Computed values

monoclinic Mo₃Si₄Ge₂ (space group C2, #5); HSE06 hybrid DFT (remark: doubtful: it includes the strain energy of another functional's geometry); mixing enthalpy with respect to P6222 MoSi₂ and P6222 MoGe₂: 25.26 meV atom⁻¹
monoclinic Mo₃SiGe₅ (space group C2, #5); DFT-LDA (remark: doubtful: it includes the strain energy of another functional's geometry); mixing enthalpy with respect to P6222 MoSi₂ and P6222 MoGe₂: 12.38 meV atom⁻¹